Within transition-state theory on ωB97M-V//r²SCAN+rVV10, HfCl4 adsorbed on a full inhibitor layer of CF3C2H4SH (bound by CF3C2H4SH + OH* → C3H4SF3* + H2O; 3.3 per nm²), less one molecule per cell, on amorphous HfO₂ surface bearing 6.7 OH groups per nm² (lateral cell area: 1.19 nm²) (remark: not checked against measurements; one patch of a glass that a learned potential made; with estimated vibrations) is found to have an Arrhenius Ea for molecular desorption at 250 °C of 1.66 eV, a log10 of the rate constant for non-dissociative desorption in s⁻¹ at 150 °C of -2.5, a log10 of the rate constant for non-dissociative desorption in s⁻¹ at 250 °C of 1.3 and a log10 of the rate constant for non-dissociative desorption in s⁻¹ at 350 °C of 3.8.